Calculated properties

Calculations on the band of the Hf-O stretch of OH bonded to Hf (one mode per cell) at the reacting site before the step O-H* + MoOCl4 → O-MoOCl3* + HCl on hydroxylated monoclinic HfO2(-111) with terminal and bridging OH densities of 2.3 and 2.3 nm⁻² respectively (1.3 nm² supercell) with PBEsol (remark: not checked against measurements; other bonds also changed, which the equation doesn't show; less sure, as it couples to atoms that were held; rough, from few k-points) yield an in-plane infrared intensity I_x + I_y per cell of 26 km/mol.

With r2SCAN, we obtain for w-AlN with 12.5% of the cation sites occupied by Mg and 12.5% by Zr (dopants filling adjacent c-planes in sequence) (no applied stress, Al36Mg6Zr6N48 supercell, polarization reversed uniformly by way of the layered hexagonal phase) (remark: the same calculation in r2SCAN+rVV10 missed its lab check; real films switch at far lower fields) an ideal coercive field from the steepest point of the switching energy profile, forward of 26.7 MV/cm and an intrinsic coercive field from max. dE/dP along the path, backward switching of 26.7 MV/cm.

With rev-vdW-DF2, we obtain for CH3 adsorbed on Al-terminated RuAl(100) precovered with 3.1 (Cp) per nm² (1.61 nm² cell) (remark: this method missed its lab check on clean surfaces; the clean surface's cell may differ in width) a ΔE_ads relative to the clean surface (positive = weaker adsorption) of 0.35 eV.

Calculations on a Si atom (in SiH3; bonded to 3 H, and to S of the surface) of the adsorbed product of the step S-H* + SiH3(NiPr2) → S-SiH3* + HNiPr2 on zinc-blende ZnS(110) with 1 H2S per top Zn (⅓ dissociated into SH and H) (adsorbed at a surface density of 0.82 × 10¹⁴ per cm²) with PBEsol ΔSCF on r2SCAN+rVV10 geometries (remark: not checked against measurements; the surface is metastable, as it has a lower form; the product may have lower forms) yield a Si 2p3/2 binding energy shift relative to Si bonded to 3 H and N in gas-phase SiH3(NiPr2) of -0.98 eV.

Calculations on an In atom (with a share of the trapped electrons; neighbours O at 2.08, 2.10 and 2.23 Å; nearest metal Zn at 2.66 Å; 1.57 Å from the defect) at an O vacancy with one H 3.5 Å away (charge -1; as H on metal; the missing O was bonded to 1 In and 3 Zn; the metals nearest to the vacant site are In at 1.6 Å, In at 1.8 Å, Zn at 2.0 Å, Zn at 3.6 Å and In at 3.9 Å) in a-InGaZnO4 (cooling rate 270 K/ps) with HSE06 ΔSCF on r2SCAN geometries (remark: not checked against measurements; a learned potential made the glass; metals trap two of the electrons, and in HSE06 such forms are almost never as stable as charge +1; includes a lasting rearrangement of the glass; without the cell's charged background, about 0.2 eV higher per unit of positive charge) yield an In 3d core-level binding energy shift relative to the In average in the defect-free film of 0.46 eV.

Calculations on a pair made of substitutional gallium and substitutional nitrogen (Ga(Ge)–N(Ge)) in Ge-I (0 charge state, lattice parameters fixed at experimental values) with r2SCAN (remark: such values missed their lab check; one k-point can split like atoms by about 0.3 eV) yield an initial-state Ge 2p BE shift vs. the perfect crystal (avg. of 3 atoms, 2.6 Å from defect center) of 0.81 eV, an initial-state Ge 2p BE shift vs. the perfect crystal (avg. of 3 atoms, 3.1 Å from defect center) of -0.29 eV, an initial-state Ge 2p BE shift vs. the perfect crystal (avg. of 5 atoms, 4.0 Å from defect center) of 0.10 eV, an initial-state Ge 2p BE shift vs. the perfect crystal (avg. of 2 atoms, 4.3 Å from defect center) of -0.14 eV and an initial-state Ge 2p BE shift vs. the perfect crystal (avg. of 3 atoms, 4.8 Å from defect center) of 0.09 eV.

Calculations on SiI3N(C(CH3)(NCH3))(CH3) on Ni/Si-terminated NiSi (010) in the b < a < c axis setting with rev-vdW-DF2 (remark: a lower, chelated state may have been missed) yield an adsorption-induced change in zero-point energy of -0.01 eV, a net Bader charge of the adsorbate of -1.20 e, a work-function difference between the surface with and without the adsorbate, one adsorbate per 1.73 nm² of -0.58 eV and a harmonic ν_max of the adsorbate of 3025 1/cm.

Calculations on a gain peak (mostly the wag of CH2 bonded to C and N) in the infrared difference spectrum (after less before, reacting groups only, field normal to the surface, 20 cm-1 line width) of the step O-H* + (O)2Hf(NEtMe)2* → (O)3Hf(NEtMe)* + HNEtMe (earlier: Hf(NEtMe)4 binds at O-H and loses NEtMe as HNEtMe, then the grafted group loses NEtMe as HNEtMe to another O-H) on amorphous SiO2 surface with 4.1 OH groups per nm² (1.5 nm² supercell) with r2SCAN+rVV10 (remark: such values missed their lab check in r2SCAN+rVV10; one small patch, and a learned potential made the glass; the product may have lower forms) yield a band position (harmonic approximation) of 1380 1/cm.